Simulation summary

[r²SCAN] Ni2GaSi3 (C2221): wavelength of the reflectance dip = 550 nm, reflectance at the dip = 47 %
[r²SCAN] ThPt2Ge2 (P4/nmm): wavelength of the reflectance dip = 530 nm, reflectance at the dip = 44 %
[r²SCAN] LuSn2 (Cmcm): wavelength of the reflectance dip = 410 nm, reflectance at the dip = 52 %
[r²SCAN] TiV2W (P4/mmm): wavelength of the reflectance dip = 440 nm, reflectance at the dip = 50 %
[r²SCAN] La6PtAu5 (Immm): wavelength of the reflectance dip = 740 nm, reflectance at the dip = 54 %
[r²SCAN] Ti2SiN (P63/mmc): wavelength of the reflectance dip = 670 nm, reflectance at the dip = 49 %
[r²SCAN] Mg3Pt2Zn2 (C2/m): wavelength of the reflectance dip = 450 nm, reflectance at the dip = 23 %
[r²SCAN] Ba2Zn5In (Cmcm): wavelength of the reflectance dip = 460 nm, reflectance at the dip = 47 %
[r²SCAN] Hf4Rh3Cu (I4/mmm): wavelength of the reflectance dip = 440 nm, reflectance at the dip = 30 %
[r²SCAN] Pt3CuBe2 (P4/mmm): wavelength of the reflectance dip = 580 nm, reflectance at the dip = 54 %
[r²SCAN] HfTiMnCo (F-43m): wavelength of the reflectance dip = 670 nm, reflectance at the dip = 52 %
[r²SCAN] Zr2Ga (P63/mmc): wavelength of the reflectance dip = 610 nm, reflectance at the dip = 49 %
[r²SCAN] TaNi2Ir (Amm2): wavelength of the reflectance dip = 400 nm, reflectance at the dip = 56 %
[r²SCAN] Ti8Si (I4/mmm): wavelength of the reflectance dip = 540 nm, reflectance at the dip = 51 %
[r2SCAN+rVV10] La5SnBi4 (I4/m): wavelength of the reflectance dip = 560 nm, reflectance at the dip = 33 %
[r²SCAN] ErGa2 (P6/mmm): wavelength of the reflectance dip = 450 nm, reflectance at the dip = 43 %
[r²SCAN] TiMoGe (Pnma): wavelength of the reflectance dip = 450 nm, reflectance at the dip = 51 %
[r²SCAN] La4Ag3In (R-3m): wavelength of the reflectance dip = 630 nm, reflectance at the dip = 52 %
[r²SCAN] CuGeAs2 (I-42d): wavelength of the reflectance dip = 650 nm, reflectance at the dip = 28 %
[r2SCAN+rVV10] C16H8Br4I3S12 (P-1): wavelength of the reflectance dip = 440 nm, reflectance at the dip = 17 %
[r²SCAN] Sr2RhAuAl4 (Amm2): wavelength of the reflectance dip = 510 nm, reflectance at the dip = 38 %
[r²SCAN] Ta2NbW (P4/mmm): wavelength of the reflectance dip = 560 nm, reflectance at the dip = 46 %
[r2SCAN+rVV10] Y5GeSe5 (C2/m): wavelength of the reflectance dip = 520 nm, reflectance at the dip = 22 %
[r²SCAN] Ti4Fe5Zn (P4/mmm): wavelength of the reflectance dip = 630 nm, reflectance at the dip = 47 %
[r²SCAN] Ca3Pt3Ga8 (Immm): wavelength of the reflectance dip = 410 nm, reflectance at the dip = 51 %
[r²SCAN] Ba3BiTe2O9 (P-3m1): wavelength of the reflectance dip = 610 nm, reflectance at the dip = 14 %
[r²SCAN] ordered Sr0.5Ca0.5MgIn2 (R-3m): wavelength of the reflectance dip = 660 nm, reflectance at the dip = 61 %
[r²SCAN] ZrAuGa (P-6m2): wavelength of the reflectance dip = 400 nm, reflectance at the dip = 41 %
[r²SCAN] ScNi (Cmcm): wavelength of the reflectance dip = 450 nm, reflectance at the dip = 49 %
[r²SCAN] YRe4Si2 (P42/mnm): wavelength of the reflectance dip = 580 nm, reflectance at the dip = 46 %
[r²SCAN] FeCo5 (P-62m): wavelength of the reflectance dip = 740 nm, reflectance at the dip = 58 %
[r²SCAN] URh3B (Pm-3m): wavelength of the reflectance dip = 530 nm, reflectance at the dip = 47 %